DFT results

Calculations on cubic Pt2CdGa3 [Pn-3m] with PET-OMAD-S (machine-learned potential) yield a modulus of rigidity (Hill average) of 16.34 GPa, an aggregate Young's modulus Y (VRH) of 46.80 GPa, a maximum zone-centre vibrational frequency of the computational cell of 209.6 cm-1, a mixing enthalpy with respect to Fm-3m PtCd2 and Fm-3m PtGa2 of 51.31 meV/atom, a ν (Hill average) of 0.432 and a polycrystalline P-wave velocity of 3.578 km s⁻¹.